Within HSE06 on r2SCAN geometries, an O atom (bonded to 2 In, 1 Ga and 1 Zn; 3.61 Å from the defect) at interstitial H (charge +1; as a hydroxyl; nearest metals Zn at 2.4 Å, In at 2.4 Å, In at 2.7 Å, In at 2.8 Å and In at 3.0 Å) in amorphous multicomponent oxide with In, Ga and Zn cations in a mole ratio of 4:2:3 (remark: such values missed their lab check; a learned potential made the glass) is found to have a ¹⁷O NMR quadrupolar coupling parameter C_Q of 2.62 MHz.
The nearest metal to an H on metal at an O vacancy holding two H (charge +2) in amorphous In-Zn mixed oxide with a molar In-to-Zn ratio of 1:3 was studied in r2SCAN ΔSCF (remark: not checked against measurements; a learned potential made the glass; without the cell's charged background, about 0.2 eV higher per unit of positive charge), where its average Zn 2p binding energy shift for 4 sites occupied by Zn, with respect to the Zn average in the defect-free film equals 0.49 eV, its Zn 2p BE shift vs. the defect-free film's Zn mean (lowest of 4 Zn sites) equals 0.25 eV and its highest Zn 2p core-level shift among 4 Zn sites, relative to the mean Zn 2p binding energy of the defect-free film equals 0.91 eV.
Within HSE06 (relaxed in HSE06), the F_O defect in amorphous InGaZnO₄ with a low mass density of 5.53 g cm⁻³ (O site originally coordinated by Ga (1.90 Å), two Zn (2.02 and 2.12 Å) and In (2.11 Å)) (remark: a learned potential made the glass; not checked against measurements; one site in one model) is found to have an energy of reaction of ½F₂ with the oxygen vacancy of charge 0 to give a filled site of charge +1 (Fermi level at the bottom of the conduction band, negative if energetically favourable) of -4.15 eV and an energy of reaction of ½F₂ with the oxygen vacancy of charge +2 to give a filled site of charge +1 (Fermi level at the bottom of the conduction band, negative if energetically favourable) of -4.13 eV.
perovskite SrTiO₃ with 4 Sr replaced by Ba in a supercell of 8 formula units (one quasi-random cell, (001) film clamped to the lattice of SrVO3, space group P42mc, pseudocubic axes a ≤ b, single domain at 0 K and fixed strain) was studied in GGA-PBEsol (remark: the same calculation in r2SCAN+rVV10 missed its lab check; for one orientation of the dopants; the cell is polar, so this may be a frozen ferroelectric's response; omits the quantum motion that keeps real SrTiO3 non-polar), where its average static dielectric constant equals 43.0, its static relative permittivity along the film normal equals 20.9, its static dielectric constant along a equals 54.0, its static dielectric constant along b equals 54.0 and its c-axis static κ equals 20.9.
Within HSE, a Si dangling bond (backed by three C) with N in place of the Si near the interface of Al2O3 on 4H-SiC(0001) (0.9 Å from the Al₂O₃/4H-SiC(0001) Si-face interface (interface 1), on the 4H-SiC side) (remark: one site in one model) is found to have a total spin moment in charge state -2 of 0.00 μB, a nearest-neighbor distance of the N atom, to C, charge state -2 of 1.553 Å and a q_IAO(N), charge state -2 of -0.57 e.
Within r2SCAN+SOC, AuTe₂Cl (Cmcm, No. 63) (r²SCAN geometry, a < c < b setting) (remark: without dispersion, so weakly bound layers or chains may lie too far apart; its Fermi surface is small, so slight doping could change this greatly) is found to have a ⟨v_F⟩ of 4.88 ×10⁵ m/s.
The reaction PH3(g) + H* → PH2* + H2(g) (exchange with a surface group; the two bonds swap partners) at a surface Si atom on hydrogen-covered silicon (111) surface (1.15 nm² supercell) was studied in RPBE//r2SCAN+rVV10 (remark: not checked against measurements), where its energy barrier measured from the adsorbed state equals 2.21 eV, its apparent activation energy (TS relative to the separated reactants) equals 2.32 eV, its activation energy of the reverse reaction starting from the adsorbed products equals 2.35 eV and its max(E_j − E_i) over all states i and later states j of the reaction path, including the desorbed state equals 2.32 eV.
Within r²SCAN, interstitial Cu in baddeleyite-type HfO₂ (lowest-energy state along the hop path) (remark: not checked against measurements) is found to have a min eig(P_ij), elastic dipole tensor, q = +1, E_F − E_VBM = 0 (positive for expansion) of 3.8 eV, an intermediate principal value of the force dipole tensor (elastic dipole, positive for dilation of the crystal) in the +1 charge state, E_F at the valence band top of 7.2 eV and a maximum eigenvalue of the elastic dipole tensor P_ij for q = +1 and E_F = E_VBM (positive = expansive) of 13.4 eV.
the reaction Rh(cod)* → Rh(cyclo[CH2CH2CHCHCH2CHCHCH])* + H* on Rh(211) (cod: 1,5-cyclooctadiene) was studied in r2SCAN+rVV10//rev-vdW-DF2 (remark: this method puts whole depositions too far uphill; the slab's lower magnetic state isn't used), where its ΔE_r (each adsorbed species calculated separately) equals -0.33 eV.
A Sn-vacancy complex in body-centered cubic Mo (lowest-energy state along the hop path) was studied in GGA-PBEsol (remark: this method missed its lab check), where its minimum principal component of the elastic dipole tensor (positive = expansive) equals -7.5 eV, its second-largest principal component of the elastic dipole tensor (positive if the defect expands the lattice) equals -2.4 eV and its largest principal value of the elastic dipole tensor (positive for lattice expansion) equals -2.4 eV.
Within a collision-limit estimate on ωB97M(2)//PBE0-D3(BJ), the gas-phase reaction WO(OtBu)4 → WO(OtBu)3 + OtBu (remark: not checked against measurements) is found to have a log₁₀ of the upper-bound high-pressure-limit rate coefficient in s⁻¹ at 200 °C of -18.0, a log₁₀ of the upper-bound high-pressure-limit rate coefficient in s⁻¹ at 300 °C of -11.1 and a log₁₀ of the upper-bound high-pressure-limit rate coefficient in s⁻¹ at 400 °C of -6.2.
Within HSE06 (relaxed in HSE06), O interstitial in amorphous In-Zn-O (In:Zn = 1:1) (site that forms a peroxide in charge state 0, with one O bonded to Zn at 2.12 Å and In at 2.19 Å and the other to In at 2.25, 2.34 and 2.55 Å, E_F at the CBM, relative to ½O₂) (remark: a learned potential made the glass; not checked against measurements, and a related check on crystals missed; one site in one model) is found to have an energy of formation for charge state 0 of 0.65 eV.
SiGe (F-43m) at a substitutional Sb doping level of 7.3×10²⁰ cm⁻³ (Si-site dopant fraction x = 3.12%) (periodically doped ordered alloy, neutral impurities, r2SCAN cell parameters from before doping, excluding SOC) was studied in HSE06 on r2SCAN geometries (remark: not checked against measurements), where its Fermi velocity relative to that of the undoped band, corrected for supercell zone folding equals 0.99, its Fermi-surface spectral weight of the unfolded band equals 91 %, its relative Sb weight in the band's Fermi-surface states equals 5.7 % and its projected weight of the undoped band on the atom to be replaced, at the Fermi surface equals 1.5 %.
Sb incorporated on the Si sublattice in alpha-Si₃N₄ (P31c, No. 159) (6c Wyckoff site, 4 N neighbors at an average of 1.74 Å, chemical potentials referenced to the elemental phases (Δμ_i = 0)) was studied in r2SCAN with HSE06 band edges (remark: not checked against measurements), where its defect formation energy E^f for a mid-gap Fermi level equals 6.57 eV and its energetically most favorable charge state, Fermi level halfway between VBM and CBM equals 1 e.
Ga-doped zinc-blende Al₀.₇₅Sc₀.₂₅N (16.7% of cations replaced) (no applied stress, one SQS realization with cell contents Al₂₈Sc₁₂Ga₈N₄₈) was studied in GGA-PBEsol (remark: not checked against measurements), where its ΔE relative to wurtzite equals 82.8 meV per formula unit.
Co incorporated on the Ni sublattice in NiSi (Pnma, No. 62) was studied in LAK + defect scattering theory (remark: not checked against measurements), where its Tr(Δρ_0)/(3c) (c → 0) equals 2.47 μΩ cm per at.%.